{"formula": "Hg3TiS2Cl6", "sg": "P-3m1, #164", "xc": "r2SCAN+rVV10", "mean atomic volume [Å³/atom]": 26.4}
{"formula": "K3VO4", "sg": "P-1, #2", "xc": "r²SCAN", "E_form [eV per atom]": -2.37}